Computed values

| compound | theory | remark | result |
|---|---|---|---|
| Pbcm PbO(100) on I4/mmm Sr4As2O(101) | r²SCAN+rVV10 | - | work of separation W<sub>sep</sub> 0.50 J m-2; d<sub>min</sub> (film–substrate) 2.79 angstrom; interface dipole 0.45 eV |
| TaB<sub>2</sub>(0001) [P6/mmm] on Ba<sub>3</sub>P<sub>2</sub>O<sub>8</sub>(0001) [R-3m] | r²SCAN+rVV10 | this method failed a lab check: work of separation | work of separation W<sub>sep</sub> 0.47 J m-2 |
| Pmn21 Te2SO7(010) on P63mc CdSe(10-10) | r²SCAN+rVV10 | - | work of separation W<sub>sep</sub> 0.13 J m-2; d<sub>min</sub> (film–substrate) 3.15 angstrom; interface dipole -0.20 eV |
| ZnTe(110) [F-43m] on InAs(110) [F-43m] | r²SCAN+rVV10 | - | ideal work of separation 1.11 J m-2; closest approach of atoms across the junction 2.42 angstrom; interface dipole 0.09 eV |
| Zr<sub>2</sub>InN(10-10) [P6<sub>3</sub>/mmc] on MoP<sub>2</sub>(010) [Cmc2<sub>1</sub>] | r²SCAN+rVV10 | - | work of separation W<sub>sep</sub> 1.62 J m-2; d<sub>min</sub> (film–substrate) 2.62 angstrom; work function of the film minus that of the substrate -1.10 eV |
| Hf<sub>3</sub>Al<sub>3</sub>C<sub>5</sub>(0001) [P6<sub>3</sub>/mmc] on PbO(100) [Pbcm] | r²SCAN+rVV10 | this method failed a lab check: work of separation | work of separation W<sub>sep</sub> 0.64 J m-2 |
| Ga<sub>2</sub>Se<sub>3</sub>(010) [Cc] on ZnGeAs<sub>2</sub>(110) [I-42d] | r²SCAN+rVV10 | - | work of separation W<sub>sep</sub> 1.21 J m-2; d<sub>min</sub> (film–substrate) 2.40 angstrom; interface dipole -0.41 eV |
| SrAu<sub>2</sub>O<sub>4</sub>(110) [I4<sub>1</sub>/a] on BN(0001) [P6<sub>3</sub>/mmc] | r²SCAN+rVV10 | - | work of separation W<sub>sep</sub> 0.46 J m-2; d<sub>min</sub> (film–substrate) 1.51 angstrom; interface dipole 0.06 eV |
| MgF<sub>2</sub>(101) [P4<sub>2</sub>/mnm] on WS<sub>2</sub>(0001) [P6<sub>3</sub>/mmc] | r²SCAN+rVV10 | - | work of separation W<sub>sep</sub> 0.28 J m-2; d<sub>min</sub> (film–substrate) 2.91 angstrom; interface dipole 0.20 eV |
| Zr<sub>3</sub>Al<sub>3</sub>C<sub>5</sub>(0001) [P6<sub>3</sub>/mmc] on Si<sub>3</sub>N<sub>4</sub>(10-10) [P6<sub>3</sub>/m] | r²SCAN+rVV10 | this method failed a lab check: work of separation | work of separation W<sub>sep</sub> 2.82 J m-2 |
| CaCl<sub>2</sub>(100) [Pnnm] on BP(100) [F-43m] | r²SCAN+rVV10 | - | work of separation W<sub>sep</sub> 0.34 J m-2; d<sub>min</sub> (film–substrate) 2.12 angstrom; interface dipole 0.10 eV |
| Ccce AuSn4(010) on P-6m2 LiPd(0001) | r²SCAN+rVV10 | - | work of separation W<sub>sep</sub> 1.96 J m-2; d<sub>min</sub> (film–substrate) 2.60 angstrom; work function of the film minus that of the substrate -0.84 eV |
| RbO(011) [Immm] on Li<sub>2</sub>CN<sub>2</sub>(100) [I4/mmm] | r²SCAN+rVV10 | - | work of separation W<sub>sep</sub> 0.19 J m-2; d<sub>min</sub> (film–substrate) 3.07 angstrom; interface dipole -0.74 eV |
| InAs(100) [F-43m] on SrS<sub>2</sub>(001) [I4/mcm] | r²SCAN+rVV10 | - | work of separation W<sub>sep</sub> 1.86 J m-2; d<sub>min</sub> (film–substrate) 2.31 angstrom; interface dipole -0.22 eV |
| AlP(100) [F-43m] on Sr<sub>3</sub>As<sub>4</sub>(010) [Fdd2] | r²SCAN+rVV10 | - | work of separation W<sub>sep</sub> 1.22 J m-2; d<sub>min</sub> (film–substrate) 2.37 angstrom; interface dipole 1.76 eV |
| CuAu(101) on AlF3(11−20) (rhombohedral trifluoride structure) | r²SCAN+rVV10 | this method failed a lab check: a work of adhesion's change between two substrates | work of separation W<sub>sep</sub> 0.28 J m-2; min(W<sub>sep</sub>, 2γ_metal) 0.28 J m-2; equilibrium contact angle 143 ° |
| TmTl(111) [Pm-3m] on Nb<sub>2</sub>AlC(0001) [P6<sub>3</sub>/mmc] | r²SCAN+rVV10 | - | work of separation W<sub>sep</sub> 3.11 J m-2; d<sub>min</sub> (film–substrate) 3.03 angstrom; work function of the film minus that of the substrate -1.71 eV |
| GaAs(111)B [F-43m] on ZnS(0001)A [P6<sub>3</sub>mc] [4H polytype] | r²SCAN+rVV10 | - | work of separation W<sub>sep</sub> 2.29 J m-2; d<sub>min</sub> (film–substrate) 2.39 angstrom; interface dipole 0.45 eV |
| 4H SiC(11-20) on P21 HfZrO4(001) [ferroelectric hafnia (100)] | r²SCAN+rVV10 | - | work of separation W<sub>sep</sub> 3.91 J m-2; d<sub>min</sub> (film–substrate) 1.68 angstrom; interface dipole 0.59 eV |
| PtSi(101) [Pnma] on Ir<sub>2</sub>P(110) [Fm-3m] | r²SCAN+rVV10 | - | work of separation W<sub>sep</sub> 3.65 J m-2; d<sub>min</sub> (film–substrate) 2.33 angstrom; work function of the film minus that of the substrate -0.07 eV |
| P-3m1 CaMg2Sb2(0001) on R-3 CaSnO3(0001) | r²SCAN+rVV10 | - | work of separation W<sub>sep</sub> 1.05 J m-2; d<sub>min</sub> (film–substrate) 2.01 angstrom; interface dipole 3.50 eV |
| Os(0001)/MoN-terminated MoN(11−20) | r²SCAN+rVV10 | - | work of separation W<sub>sep</sub> 4.46 J m-2; min(W<sub>sep</sub>, 2γ_metal) 4.46 J m-2; equilibrium contact angle 77 °; metal–substrate distance 2.04 angstrom |
| Pnma PtGe(001) on F-43m SiC(110) | r²SCAN+rVV10 | this method failed a lab check: work of separation | work of separation W<sub>sep</sub> 2.48 J m-2 |
| Fm-3m LiBr(100) on P4/nmm BiOF(001) | r²SCAN+rVV10 | - | work of separation W<sub>sep</sub> 0.72 J m-2; d<sub>min</sub> (film–substrate) 1.95 angstrom; interface dipole 1.04 eV |